Calculated properties

bare, unpassivated NiSi(010) (space group No. 62, Pnma setting, b shortest), Cl atom (in Cl3MoO; bonded to Mo) of reacted MoOCl4 (split into Cl3MoO (on Ni and Si) and Cl (on Si)), adsorbed at a surface density of 0.89 × 10¹⁴ per cm² by PBEsol ΔSCF on r2SCAN+rVV10 geometries (remark: its lab check passed, but had no case like this; the thin slab distorts; the surface is metastable, as it has a lower form; other products may be lower) -> Fermi-referenced Cl 2p3/2 XPS binding energy calibrated to a single measured peak 198.09 eV
Si, defect pair of an indium substitutional and a silicon self-interstitial, charge 0, spin 1/2, about Cs symmetry, nucleus: Si with 5 Si at 2.33 to 2.56 Å, 2.56 Å from the atom with the most spin, mean of 2 alike by PBEsol on HSE06 geometries (remark: probably depends on the cell's size; the isotropic part lacks core polarization) -> ²⁹Si isotropic hyperfine coupling constant -25.3 MHz, ²⁹Si anisotropic HFCC A_aniso (A∥ = A_iso + 2A_aniso) -1.06 MHz
wurtzite GaN [P63mc], vacancy of N, net spin 0 μB at charge +3 and 1 μB at charge +2 by DD-r2SCAN (remark: one charge is never the lowest (negative U); such values missed their lab check) -> photoluminescence linewidth at 0 K for recombination of a conduction-band electron with the defect in charge state +3 0.41 eV
hexagonal La2O3 [P-3m1], substitutional tungsten on the lanthanum site by r2SCAN with HSE06 band edges -> ZPL (h⁺ capture at q = +2) 3.26 eV, Franck–Condon shift for hole capture at charge +2 1.10 eV, average phonon energy for hole capture in charge state +2 65 meV, lower bound on the Huang–Rhys factor S for hole capture in charge state +2 16.9, classical hole capture barrier from the configuration coordinate diagram (initial charge +2) 1.06 eV, emission FWHM at 300 K for hole capture in charge state +2 0.68 eV
amorphous HfO2 with 6.7 OH per nm², reaction O-H* + HfCp2Me2 → O-Hf(C5H5)Me2* + CpH (HfCp2Me2 = bis(cyclopentadienyl)dimethylhafnium), 1.19 nm² cell by r2SCAN+rVV10 (remark: not checked against measurements; one patch of a glass that a learned potential made) -> adsorbed-product state energy with respect to the isolated reactants -1.03 eV, E(separated products) − E(separated reactants) -0.52 eV, ΔE_des (gaseous product) 0.51 eV
Cu [Fm-3m], substitutional Re on the Cu site at the (111) extrinsic stacking fault by DFT (r2SCAN) -> net atomic charge of Re from Bader analysis, site nearest the fault plane 0.02 e, distance between rhenium and its closest atom, for Re on the site nearest the fault plane 2.553 Å, net atomic charge of Re from Bader analysis, far from the fault 0.01 e, distance between Re and its closest neighboring atom, far from the fault 2.555 Å, V_rel (far from the fault) 4.3 Å^3
oxygen-deficient Y-doped rutile TiO2 (2 Ti-site Y and 1 O vacancy in 8 f.u.), lowest-energy configuration found, (110) film under -2% biaxial strain, space group P1, ideal rutile axes with a ≤ b by DFT (LDA) (remark: not checked against measurements; for one orientation of the dopants; the cell is polar, so this may be a frozen ferroelectric's response; undoped rutile TiO2 comes out much too soft; includes local shifts around the defects) -> ionic contribution to the polarization based on formal charges 7.7 μC cm⁻²
reaction cyclo[CH2CH2CHCHCH]* → CpH* + H* on Si-terminated HfSi(210) (axes b < c < a) by RPBE//rev-vdW-DF2 (remark: not checked against measurements) -> reaction energy relative to isolated adsorbed species, without coadsorbate interactions 0.26 eV
gaseous Ni(MeCp)H, name: hydrido(methylcyclopentadienyl)nickel by B2GP-PLYP-D3(BJ)//ωB97X-D3(BJ) (remark: the singlet is spin-contaminated, so the true gap is probably about twice this) -> relative electronic energy of the singlet (triplet = 0) 0.42 eV
Si substituting for Hf at the 180° domain wall on (010) in ferroelectric orthorhombic (Pca2_1) Hf0.5Zr0.5O2, with the tetragonal pattern kept and the polar layers in register, cations ordered in planes that alternate along c, at -2% biaxial strain across the polar axis, charge 0, defect at (0, 0, 0) of the non-polar parent's cell, one defect per 53 Å² of wall by r2SCAN on r2SCAN+rVV10 geometries (remark: not checked against measurements) -> absolute difference in defect energy between the two domains 0.001 eV
β-Si3N4(0001) (NH2: 6.0 nm⁻², NH: 6.0 nm⁻²), band of the rock of NH2 bonded to Si (one mode per cell) at the reacting site after the step N-H* + SiMe2(NMe2)2 → N-SiMe(NMe2)2* + CH4, computational cell 1.5 nm² in area by DFT-PBEsol (remark: such values missed their lab check in r2SCAN+rVV10; the product may have lower forms) -> band position (harmonic approximation) 905 cm-1
ZrSiO4 [I41/amd], silicon monovacancy, charge -1, spin 1/2, about C1 symmetry, nucleus: Zr with 8 O at 1.98 to 2.39 Å, 3.21 Å from the atom with the most spin by hybrid DFT (HSE06) (remark: the state is in doubt) -> ⁹¹Zr quadrupole coupling constant CQ 28.4 MHz, asymmetry of the EFG tensor 0.89, N↑ − N↓ in the atom's Voronoi cell -0.002 electrons, s contribution to the site's PAW-sphere spin magnetisation -0.001 electrons, d-orbital spin population in the atom's PAW sphere -0.002 electrons
Ce-alloyed polar Pca2₁ HfO2 with Ce on 9.38% of cation sites, relaxed lattice parameters and positions (zero stress), one Hf29Ce3O64 SQS, no configurational averaging by DFT-PBEsol -> mean strain-clamped static permittivity, electronic plus ionic 24.4, long-axis (a) static dielectric constant, strain-clamped 21.5, ε22(0), electronic plus ionic, at fixed strain 26.4, static dielectric constant along the polar c axis at fixed strain 25.2
gas-phase reaction ZnCl(NHiPr) → ZnHCl + HN=CMe2 by transition-state theory on ωB97M-V//PBE0-D3(BJ) (remark: not checked against measurements) -> log10(k∞/s⁻¹) at 200 °C -5.3, log10(k∞/s⁻¹) at 300 °C -2.1, log10(k∞/s⁻¹) at 400 °C 0.2
Si dangling bond (backed by two Si and one Ge) with added H near the interface of HfO2/SiO2 on Si0.5Ge0.5(001) strained to Si, 0.6 Å below interface 1 on the Si0.5Ge0.5 side, top SiO2/Si0.5Ge0.5(001) interface by DFT (r2SCAN) (remark: one site in one model; a lower structure may be missing; the same calculation in HSE06 missed its lab check) -> binding energy (positive if bound) relative to interstitial H 6.7 Å into the Si0.5Ge0.5 (Fermi level at mid-gap of Si0.5Ge0.5) 2.35 eV, binding energy (positive if bound) relative to interstitial H 6.7 Å into the Si0.5Ge0.5 (Fermi level at the CBM of Si0.5Ge0.5) 1.93 eV
(Zn, Si)-codoped w-GaN with Zn on 8.33% and Si on 8.33% of cation sites, (0001) film, 0% epitaxial strain, one Ga40Zn4Si4N48 SQS supercell by DFT (LDA) (remark: not checked against measurements) -> longitudinal sound velocity v33^D 8.18 km s⁻¹